Computed values

[Zn(C₄H₅NO₄)(H₂O)₃](aq), octahedral, singlet, ligand bound by 1 amine N and 2 carboxyl O; ligand, in any protonation state: L-aspartate by ωB97M-V/SMD//B3LYP-D4 with 12 explicit outer waters → Σq_IAO(outer H2O) 0.05 e
gas-phase reaction Si(OCH3)3(CH2CH2CH3) + Si(OH)(NH2)3 → Si(NH2)3(OSi(OCH3)2(CH2CH2CH3)) + CH3OH, second reactant: a molecular model of a silanol on nitride; surface modeled: silicon nitride by ωB97X-D3(BJ) → reaction entropy ΔSr (298 K, 1 bar) -28.0 J/(mol K), ZPE contribution to the enthalpy of reaction 0.6 kJ mol⁻¹